Within r2SCAN on HSE06 geometries, the P–vacancy pair (E center) (VGe–PGe) in diamond-cubic Ge [Fd-3m] (at the measured lattice, charge -2, spin 1/2, about Cs symmetry, nucleus: Ge with 3 Ge at 2.48 to 2.53 Å, with the most spin, mean of 2 alike) (remark: probably depends on the cell's size; sensitive to the k-mesh; the isotropic part lacks core polarization) is found to have an isotropic ⁷³Ge hyperfine coupling a of -165 MHz and an axial ⁷³Ge hyperfine coupling b (A∥ = a + 2b) of -6.05 MHz.